First-principles data

We ran HSE06 on Sn₂MgO₃ (space group Pmn2₁, No. 31) (under biaxial strain of -1% in the (001) plane) and found that its calculated band gap is 1.89 eV. We ran PBEsol on ZrAuSn (space group P6₃mc, No. 186) and found that its energy relative to the Pnma structure is 3.80 meV/atom. We ran r2SCAN on HfZrO₄ (space group Pm, No. 6) (remark: doubtful) and found that its electron effective mass is 1.19 m_e. When L10 AuCu (space group P4/mmm, No. 123) (under uniaxial strain of -0.8% in the [110] direction) is calculated with HSE06, the calculated band gap is 0.00 eV. We ran PBEsol on YbIn₂O₄ (space group C2/m, No. 12) and found that its formation energy is -2.10 eV/atom. We ran PBEsol on Na2IrF6 (space group P-31m) (-0.5% biaxial strain in the (0001) plane) and found that its density of states within about 0.2 eV of the Fermi level is 0.837 states/eV per atom, its spin polarisation near the Fermi level is -98.03 %, its largest spin moment on one atom is 0.553 μB, its energy relative to the unstrained cell is 0.108 meV/atom and its mean in-plane stress, positive in tension is -0.279 GPa. When BiSF (space group P6₃mc, No. 186) is calculated with PET-MAD-S 1.6+D3(BJ) (machine-learned potential), the volume is 21.4 Å³/atom. We ran r2SCAN on B20 FeSi and found that its calculated band gap is 0.32 eV. In the lab, it shows a band gap of 0.04 eV (approximate value, correlation-induced gap). When anatase TiO₂ (sheared by +1.12% between the [001] and [100] axes) is calculated with HSE06, the electron effective mass is 0.61 m_e. Experiment gives unstrained TiO2 (anatase, I41/amd) an electron mass of 1 m_e (approximate). We ran HSE06 on YCuAlGa (space group Cmc2₁, No. 36) and found that its formation energy is -0.53 eV/atom. When Cu7Ni (space group Fm-3m) is calculated with r2SCAN, the density of states within about 0.4 eV of the Fermi level is 0.357 states/eV per atom. We ran MACE-MPA-0 (machine-learned potential) on CaSnTeO6 (space group P312) (+3% uniaxial strain along [1-100]) and found that its energy relative to the unstrained cell is 6.383 meV/atom and its uniaxial stress, positive in tension is 4.885 GPa. We ran PBEsol+D3 on NaIBr2 (space group R-3m) (remark: doubtful: it relaxed to a cell whose proportions differ from the given one's by over 8%) and found that its lowest optical phonon at the zone centre (negative if imaginary) is 61.81 cm⁻¹. We ran PBEsol on Yb₂NiPdSb₂ (space group P-4m2, No. 115) (lattice parameters set to Yb₂PdPtSb₂ values) and found that its spin polarisation near the Fermi level is -62.40 %, its largest spin moment on one atom is 0.247 μB, its Poisson's ratio (Hill average) is 0.282, its longitudinal speed of sound in a polycrystal is 3.463 km/s, its transverse speed of sound in a polycrystal is 1.908 km/s and its elastic Debye temperature is 222.4 K. When HfFeCo₄ (space group F-43m, No. 216) is calculated with HSE06, the density of states within about 0.2 eV of the Fermi level is 0.368 states/eV per atom, the spin polarisation near the Fermi level is 0.08 % and the largest spin moment on one atom is 3.293 μB. We ran r2SCAN on RuIrNi₄Al₂C (space group P4/mmm, No. 123) and found that its volume is 11.6 Å³/atom.